DFT results

shorted metal/GaN/metal structure ((0001)-oriented wurtzite film, Hf(0001) electrodes), 8 cation planes thick, hcp Hf strained to fit the film, single domain, planes counted from the interface that the polarization points away from; r2SCAN+rVV10 (remark: not checked against measurements; an interface reacted); out-of-plane polar off-centering of cations relative to anions in cation plane 7 0.68 angstrom; out-of-plane polar off-centering of cations relative to anions in cation plane 8 -3.48 angstrom
fourth transition state in the aqueous cleavage of the Si-N bond of Si(NHSiH3)F2-NHSiH3 (a cluster model of silicon nitride) by water, 3 further explicit waters, in pure water, associative path; at this point: Si-N breaks; B3LYP-D4/C-PCM; Si–N distance to the leaving group 2.484 angstrom; imaginary frequency (absolute value) 134 cm^-1
amorphous SiO_x (x = 1.75) in a supercell of composition Si40O70, reaction Si-O + HF → Si-F + H-O of one molecule with one Si-O bond, at the bond site of the lowest-energy saddle point identified; rev-vdW-DF2 on r2SCAN+rVV10 geometries (remark: barely checked against measurements; the glass is a bond-switching model; probably about 0.2 eV too low, to judge by coupled cluster on molecules); E_act with respect to the molecule's most favorable state next to the bond 0.60 eV
MoO2F(a) → MoO2(a) + F(a) on the Mo(321) facet; rev-vdW-DF2 (remark: this method missed its lab check); activation energy from the adsorbed reactant 0.22 eV